Computed values

We ran DFT-PBEsol on zirconium ruthenium germanide (ZrRu2Ge) in Fm-3m, cubic and found that its highest zone-centre vibration of the computed cell is 254.8 cm⁻¹.
When Zn3MgCd2S2Se4 in P1, triclinic is calculated with DFT-HSE06, the highest zone-centre vibration of the computed cell is 344.3 cm⁻¹ and the energy of mixing from CdZn2SSe2 and CdMg2SSe2 in the Imm2 structure is 3.597 meV/atom.
We ran HSE06+D3(BJ) on W2Mo2Se7S in P1 and found that its highest zone-centre vibration of the computed cell is 412.8 cm⁻¹ and its energy of mixing from WMoSe4 and WMoS4 in the Cm structure is 0.144 meV/atom.
We ran MACE-MPA-0 (machine-learned potential) on Ni2InSn intermetallic in P-6m2, hexagonal and found that its highest zone-centre vibration of the computed cell is 208.4 cm⁻¹ and its energy of mixing from NiSn and NiIn in the P63/mmc structure is 3.137 meV/atom.
When zirconium titanium nitride (ZrTiN2) in C2/m, monoclinic is calculated with PET-OMat-S (machine-learned potential), the highest zone-centre vibration of the computed cell is 527.2 cm⁻¹.
We ran rVV10 on Ca4O4Br3Cl in Cm and found that its highest zone-centre vibration of the computed cell is 810.9 cm⁻¹ and its energy of mixing from CaOCl and CaOBr in the C2/m structure is 0.928 meV/atom.
When Hg2Mg2SeS3 in Pm, monoclinic is calculated with DFT-r2SCAN, the highest zone-centre vibration of the computed cell is 347.1 cm⁻¹ and the energy of mixing from MgHgSe2 and MgHgS2 in the Pmn21 structure is 14.73 meV/atom.
When TiSn3O8 in Immm is calculated with rigid-ion Morse (force field), the highest zone-centre vibration of the computed cell is 878.6 cm⁻¹ and the energy of mixing from SnO2 and TiO2 in the P42/mnm structure is 6.825 meV/atom.
We ran DFT (LDA) on GeC2Si5 in I-4, tetragonal and found that its highest zone-centre vibration of the computed cell is 718.7 cm⁻¹.
We ran DFT-HSE06 on Ga2CO in P-4m2, tetragonal and found that its highest zone-centre vibration of the computed cell is 772.5 cm⁻¹.
We ran DFT-r2SCAN on SnGe3O8 in Immm, orthorhombic and found that its highest zone-centre vibration of the computed cell is 855.1 cm⁻¹ and its energy of mixing from GeO2 and SnO2 in the P42/mnm structure is 42.49 meV/atom.
When potassium zinc aluminum sulfide (KZn2AlS4) in I-42m, tetragonal is calculated with DFT-r2SCAN, the highest zone-centre vibration of the computed cell is 459.3 cm⁻¹.
When MnBaSO in P2_1/m, monoclinic is calculated with DFT-HSE06, the highest zone-centre vibration of the computed cell is 645.9 cm⁻¹.
We ran DFT-PBEsol on silver gold gallium telluride (AgAuGa2Te4) in P1, triclinic (remark: doubtful: differences from other cells or methods may come from unequal k-meshes, smearings or other settings) and found that its highest zone-centre vibration of the computed cell is 224.4 cm⁻¹.
We ran EAM (force field) on ZrTaAu intermetallic in P4/nmm, tetragonal (remark: doubtful: it relaxed to a cell whose proportions differ from the given one's by over 8%) and found that its highest zone-centre vibration of the computed cell is 175.8 cm⁻¹.
When K2GeAs2 in Ibam, orthorhombic is calculated with DFT-PBEsol, the highest zone-centre vibration of the computed cell is 269.4 cm⁻¹.
We ran DFT-PBEsol on Sn2PbCd3Se4Te2 in C2, monoclinic (remark: doubtful: it relaxed to a cell whose proportions differ from the given one's by over 8%) and found that its highest zone-centre vibration of the computed cell is 146.5 cm⁻¹ and its energy of mixing from Pb2SnSe2Te and Cd2SnSe2Te in the Immm structure is 9.395 meV/atom.
When Cs2K2ZnBi2 intermetallic in R-3m, rhombohedral is calculated with SevenNet-0 (machine-learned potential), the highest zone-centre vibration of the computed cell is 214.7 cm⁻¹.
When SrBaNaO6I in F-43m, cubic is calculated with DFT-r2SCAN, the highest zone-centre vibration of the computed cell is 744.4 cm⁻¹.
When rubidium silver chloride (Rb2AgCl7) in I4/mmm, tetragonal is calculated with PET-MAD-S 1.6+D3(BJ) (machine-learned potential), the highest zone-centre vibration of the computed cell is 382.1 cm⁻¹.
We ran DFT-r2SCAN on RbCs4F5 in C2/m and found that its highest zone-centre vibration of the computed cell is 208.4 cm⁻¹.
We ran DFT-HSE06 on beryllium cadmium selenide (Be2CdSe3) in Cc, monoclinic and found that its highest zone-centre vibration of the computed cell is 516.8 cm⁻¹.
When Sr2PBr in I4_1/amd, tetragonal is calculated with DFT-HSE06, the highest zone-centre vibration of the computed cell is 258.9 cm⁻¹.
When InCl2Br in C2/m, monoclinic is calculated with HSE06+D3, the highest zone-centre vibration of the computed cell is 279.9 cm⁻¹.